DFT results

zinc-blende gallium monophosphide, tellurium on the phosphorus site complexed with tellurium on the phosphorus site; hybrid DFT (HSE06) (remark: the host may rearrange around Te_P–Te_P(0); shallow levels aren't counted); lowest stable charge 0 e
tetragonal silver mercuric iodide(001) surface, top layer half a plane of Ag, then 2 I; r2SCAN+rVV10; surface energy 0.2 J/m²
rock-salt caesium fluoride, neutral missing fluorine atom, q = 0, unpaired electrons: 1; DFT (r2SCAN) (remark: not checked against measurements); formation energy (against half a free F2 molecule) 6.25 eV
cadmium germanium nitride(110) surface in I-42d, No. 122, top layer N, then CdGe; DFT (r2SCAN); filled surface states above valence top 0.16 eV; tensile surface stress averaged over directions 0.4 N/m
Pt5Se4 in P21/c, No. 14, dilute Cu impurity; DFT (r2SCAN) (remark: it replaces Pt); heat of solution at saturation 0.68 eV; change of volume -1.7 Å³ per solute atom
Si2N2O in Cmc21, B on Si's site next to a vacancy of O; DFT (r2SCAN); transition level above valence band (+1/0) 2.06 eV; transition level above valence band (0/-1) 3.29 eV
Fe6GeSi in P4/mmm, (101) surface, ending in 2 Fe over 2 Fe and GeSi and, on the other side, ending in 2 Fe over GeSi; DFT (r2SCAN); mean surface energy 2.21 J/m²; mean tensile surface stress averaged over directions 1.2 N/m
Sr3BiN in Pm-3m, No. 221, tellurium on the bismuth site; hybrid DFT (HSE06); transition level above valence band (+1/0) 0.92 eV; transition level below conduction band (+1/0) 0.00 eV
4H-carborundum in P63mc, No. 186, scandium on the silicon site complexed with boron on the carbon site; hybrid DFT (HSE06) (remark: B_C–Sc_Si(+3) can rearrange into a lower defect; B_C–Sc_Si(+3) has rearranged away from the named sites; B_C–Sc_Si can rearrange into a lower defect); transition level above valence band (+3/0) 0.17 eV; transition level below conduction band (+3/0) 2.97 eV
olivine-type Mg2GeSe4, aluminum on the germanium site; r2SCAN with HSE06 band edges (remark: further charges may be stable); zero phonon line (electron capture at charge 0) 1.94 eV; relaxation energy (electron capture at charge 0) 0.51 eV; mean phonon energy (electron capture at charge 0) 28 meV; lower bound on the Huang Rhys factor (electron capture at charge 0) 18.0; classical barrier to nonradiative capture (electron capture at charge 0) 1.02 eV; emission peak if radiative (electron capture at charge 0) 1.44 eV
ZnGa2Se4 in P-42m, N on Se's site; r2SCAN with HSE06 band edges (remark: further charges may be stable); transition level above valence band (0/-1) 0.86 eV; transition level below conduction band (0/-1) 1.32 eV
β-gallium sesquioxide in C2/m, No. 12, cadmium on the gallium site, site 4i at 0.34 0 0.19, in the growth that favours it most; r2SCAN with HSE06 band edges; formation energy with Fermi level in mid gap 1.76 eV